Computed values

We ran r2SCAN+rVV10 on MoOCl4 adsorbed on a-SiO₂ (4.1 Si-CH₃/nm²) (1.45 nm² periodic slab model) (remark: one patch of a glass that a learned potential made; the slab may have a lower form) and found that its adsorption-induced change in cell dipole moment, positive with the positive end outward is -0.12 e Å, its ZPVE contribution to the adsorption energy is 0.02 eV and its harmonic adsorption entropy at 250 °C and 1 bar is -170 J/(mol K).
We ran r2SCAN+rVV10 on SiH4 adsorbed on clean Cu(111) (0.88 nm² periodic slab model) and found that its adsorption-induced change in cell dipole moment, positive with the positive end outward is 0.15 e Å, its work function change ΔΦ on adsorption is -0.29 eV, its ZPVE contribution to the adsorption energy is -0.03 eV and its harmonic adsorption entropy at 250 °C and 1 bar is -138 J/(mol K).
We ran r2SCAN+rVV10 on benzoic acid adsorbed on amorphous Al2O3 with 7.2 OH per nm² (1.11 nm² cell) (remark: includes a surface proton's move; one patch of a glass that a learned potential made; the slab has a lower form) and found that its adsorption-induced change in cell dipole moment, positive with the positive end outward is 0.51 e Å, its ZPVE contribution to the adsorption energy is 0.00 eV and its harmonic adsorption entropy at 250 °C and 1 bar is -208 J/(mol K).
When H2 adsorbed on a full inhibitor layer of chlorotrimethylsilane (bound by SiMe3Cl → SiC3H9* + Cl*; 2.0 per nm²) on clean Mo(110) (1.54 nm² periodic slab model) is calculated with r2SCAN+rVV10, the adsorption-induced change in cell dipole moment, positive with the positive end outward is 0.00 e Å, the work function change ΔΦ on adsorption is -0.01 eV, the ZPVE contribution to the adsorption energy is 0.06 eV and the harmonic adsorption entropy at 250 °C and 1 bar is -80 J/(mol K).
When octylphosphonic acid adsorbed on amorphous Si₃N₄ with surface densities of 4.3 NH₂ and 4.3 NH per nm² (2.33 nm² periodic slab model) is calculated with r2SCAN+rVV10 (remark: one patch of a glass that a learned potential made; the slab has a lower form), the adsorption-induced change in cell dipole moment, positive with the positive end outward is -0.31 e Å, the ZPVE contribution to the adsorption energy is 0.03 eV and the harmonic adsorption entropy at 250 °C and 1 bar is -269 J/(mol K).